DFT results

Ti2Si (I4/mcm, tetragonal) by MS-B86bl -> E_form -0.7 eV per atom
MgGeBi2 (P4/mmm, tetragonal) by HSE (remark: doubtful: it includes the strain energy of another functional's geometry) -> E_form 0.1 eV per atom
MnAgTl2Te4 (I-42m, tetragonal) by PET-OMat-S (machine-learned potential) -> E_form -0.1 eV per atom
ScTi3Co8 (R3m, rhombohedral) by HSE (remark: doubtful: it includes the strain energy of another functional's geometry) -> E_form 0.3 eV per atom
Sr3NiPtO6 (R-3c) by r²SCAN (remark: doubtful: it includes the strain energy of another functional's geometry) -> E_form -2.2 eV per atom
AgAuI4 (C2/m, monoclinic) by PET-MAD-S 1.6+D3(BJ) (machine-learned potential) -> E_form -0.3 eV per atom
Zr2Rh4FeNi (Cmmm) by MACE-MPA-0 (machine-learned potential) -> E_form -0.6 eV per atom
V3TaS2Se4Te2 (P3m1, trigonal) by r2SCAN+D3(BJ) -> E_form -0.8 eV per atom
Cu3Sn (I4/mmm, tetragonal) by PBEsol+SOC -> E_form 0.0 eV per atom [experimental value: Cu3Sn (phase not stated): formation enthalpy = -30.1 kJ/mol, or -0.0781 eV/atom]
MgTiZnGa (Pmmm, orthorhombic) by r²SCAN -> E_form -0.3 eV per atom
Nb6Pt7 (R-3m, rhombohedral) by r²SCAN -> E_form -0.5 eV per atom
VTa2TiN4 (P3m1, trigonal) by r²SCAN -> E_form -1.3 eV per atom
Fe4Si3Ge3 (C222, orthorhombic) by PET-OMat-S+D3(BJ) (machine-learned potential) -> E_form -0.3 eV per atom
BaCa2MgSnSiO8 (P3) by r²SCAN -> E_form -2.9 eV per atom
Hg2SnGeP4 (I-4, tetragonal) by AM05 -> E_form -0.1 eV per atom
Ge2STe3 (P-3m1) by SOGGA (remark: doubtful: it includes the strain energy of another functional's geometry) -> E_form 0.0 eV per atom
MgBeSnPbP4 (Aem2, orthorhombic) by r²SCAN -> E_form -0.2 eV per atom
TaW5Mo (Fmm2, orthorhombic) by GAM -> E_form 0.0 eV per atom
TaNbCo2Ag4 (P-4m2) by HSE (remark: doubtful: it includes the strain energy of another functional's geometry) -> E_form 0.6 eV per atom
CaCoAuSi2 (I-4m2) by HSE -> E_form -0.5 eV per atom
TaSn2PtS8 (P3m1) by r2SCAN+rVV10 -> E_form -0.7 eV per atom
InAlTe2 (Cm, monoclinic) by SevenNet-l3i5 (machine-learned potential) -> E_form -0.4 eV per atom
LiSeO4 (P-1, triclinic) by r²SCAN -> E_form -1.0 eV per atom
Ba2ZrSnO6 (P4/mmm, tetragonal) by LDA (remark: doubtful: it includes the strain energy of another functional's geometry) -> E_form -3.1 eV per atom